DFT results

| Compound | Space group | Case | Functional | Remark | Result | measured |
|---|---|---|---|---|---|---|
| Ga2In2P3As | Cm, no. 8 | - | r2SCAN | - | lattice parameter a 15.07 Å; cell parameter along the b axis 4.042 Å; lattice constant c 7.002 Å | - |
| Ba3SiO5 | I4/mcm | Cs substituting for Ba (8-fold site), 1 in 12 | r2SCAN+D3(BJ) | doubtful: it includes the strain energy of another functional's geometry | substitution energy 4.39 eV | - |
| AlGa4InSc2As8 | Pm, no. 6 | - | LDA | - | hole effective mass (harmonic mean over directions) 0.210 m_e | - |
| ramsdellite-type TiO2 | - | Rh_Ti defect, 1 in every 8 substituted | HSE06 | doubtful | computed max. energy gap near E_F 1.835 eV | undoped TiO2 (phase not stated): band gap = 3.03 eV (0 K, direct) |
| copper chromium sulfide Cu2CrS4 | I-42m, no. 121 | two-dimensional (2D) nanosheet, thickness 1 layer | optB88-vdW | - | electron affinity 5.18 eV | - |
| titanium nickel telluride TiNi2Te3 | P21/m, no. 11 | Nb_Ti defect, 1 in every 4 substituted | r2SCAN+rVV10 | - | substitution energy 0.58 eV | - |
| AgCuSi4P6 | Cm, no. 8 | - | r2SCAN+D4 | - | CuSi2P3–AgSi2P3 mixing energy (Imm2 endmembers as reference) 9.783 meV/atom | - |
| lithium oxide LiO2 | Pa-3, no. 205 | (001)-oriented surface, film 12.0 angstroms in thickness | HISS | - | computed energy gap 0.00 eV | - |
| Mn-Pt-Zn compound MnPt4Zn3 | Pmmm, no. 47 | - | HSE06 | - | V/N 14.5 A^3/atom | - |
| Rb5Co2O4 | P-1 | Ni substituting for Co (3-fold site), 1 in 8 | r2SCAN+rVV10 | - | M_tot per cell 19 μB; highest spin magnetic moment among all atomic sites 2.346 μB | - |
| Pt-Cu-Ag-Ga compound Pt8CuAg3Ga4 | Immm, no. 71 | - | SG4 | doubtful: it includes the strain energy of another functional's geometry | Pt2CuGa–Pt2AgGa mixing energy (I4/mmm endmembers as reference) -0.872 meV/atom | - |
| TaWCN | P-6m2 | - | r2SCAN | - | lattice parameter a 2.932 Å; lattice constant c 11.48 Å | - |
| Co4Zn | I4/m | (110) surface, 11.8 Å film | r2SCAN | - | mean nearest-neighbor separation 2.421 Å; film thickness (nucleus to nucleus) 10.80 Å; min. internuclear distance 2.339 Å | - |
| B2 CoFe | Pm-3m | Sc substituting for Co, 6.25% Sc | PBEsol+DMFT | - | largest paramagnetic-state d-shell local moment at long times 2.396 μB; largest instantaneous d-shell magnetic moment 2.669 μB | - |
| lanthanum scandium aluminum oxide La2ScAlO6 | P21/c, no. 14 | Ca_Sc defect, 1 in every 4 substituted | HLE16 | - | computed max. energy gap near E_F 1.838 eV; computed HOMO-LUMO gap 0.000 eV | - |
| BaPdSbO6 | P312 | - | BLYP | doubtful: it includes the strain energy of another functional's geometry | ΔH_f -1.40 eV/atom | - |
| La-Ru-In compound La3RuIn | P63/mmc, no. 194 | (10-10)-oriented surface, film 13.0 angstroms in thickness | r2SCAN+rVV10 | - | density of states within about 0.2 eV of the Fermi energy 0.728 states/eV per atom | - |
| hafnium cobalt germanide Hf4Co7Ge6 | Im-3m, no. 229 | - | LDA | - | density of states within about 0.4 eV of the Fermi energy 0.516 states/eV per atom | - |
| Co-Ni-Cu compound CoNi3Cu2 | - | slab cut parallel to the (0001) plane, ~12 Å thick, outermost Ni replaced by Ru | HSE06 | - | computed energy gap 0.00 eV | - |
| HfGe2SiO8 | C2/m, no. 12 | Sn_Ge defect, 1 in every 4 substituted | PBEsol | - | computed max. energy gap near E_F 2.264 eV; computed HOMO-LUMO gap 2.264 eV | - |
| Y-Hf-Pt-Ga compound YHfPt4Ga2 | P-6m2, no. 187 | (11-20)-oriented surface, film 10.7 angstroms in thickness | PBEsol | - | density of states within about 0.2 eV of the Fermi energy 0.591 states/eV per atom | - |
| Fe2Co3Ge | P-3m1 | Ni substituting for Fe (site 2 of 3), 1 in 12 | PBEsol | - | density of states within about 0.4 eV of the Fermi energy 0.890 states/eV per atom; near-E_F spin polarization -53.04 %; M_tot per cell 53.21 μB; highest spin magnetic moment among all atomic sites 2.787 μB | - |
| strontium palladium phosphide Sr3PdP4 | Immm, no. 71 | - | HSE06 | doubtful: it includes the strain energy of another functional's geometry | ΔH_f -1.04 eV/atom | - |
| BaMg2FeH8 | P-3m1 | Ga substituting for Mg, 1 in 6 | r2SCAN+rVV10 | - | computed max. energy gap near E_F 1.837 eV; computed HOMO-LUMO gap 0.000 eV | - |
| iron silicide Fe3Si | Fm-3m, no. 225 | Cr_Si defect, 1 in every 8 substituted | r2SCAN | doubtful | density of states within about 0.4 eV of the Fermi energy 0.742 states/eV per atom; near-E_F spin polarization -41.94 %; M_tot per cell 51.24 μB; highest spin magnetic moment among all atomic sites 2.720 μB | - |
| lanthanum zinc silicide LaZnSi | P-6m2, no. 187 | (11-20)-oriented surface, film 16.7 angstroms in thickness | HSE06 | - | density of states within about 0.2 eV of the Fermi energy 0.590 states/eV per atom | - |
| CoCl3 | - | sheet | LDA | - | valence band maximum below the vacuum level 6.65 eV | - |
| Ni-Li-Cu compound Ni7Li4Cu | Pm, no. 6 | - | r2SCAN | - | V/N 11.1 A^3/atom | - |
| L10 NiFe | P4/mmm, no. 123 | (110)-oriented surface, film 7.0 angstroms in thickness | LDA | - | density of states within about 0.2 eV of the Fermi energy 1.103 states/eV per atom; near-E_F spin polarization -64.44 %; highest spin magnetic moment among all atomic sites 2.885 μB | - |
| calcium manganese nickel phosphide CaMnNiP2 | I-4m2, no. 119 | - | LDA | without LO-TO splitting | ω_max(Γ) 410 1/cm | - |
| Pt-Ag compound Pt3Ag | P-6m2, no. 187 | Au_Ag defect, 1 in every 9 substituted | HISS | - | density of states within about 0.4 eV of the Fermi energy 0.602 states/eV per atom | - |
| Ni5AsSe2 | Fmmm, no. 69 | - | rev-vdW-DF2 | - | V/N 14.6 A^3/atom | - |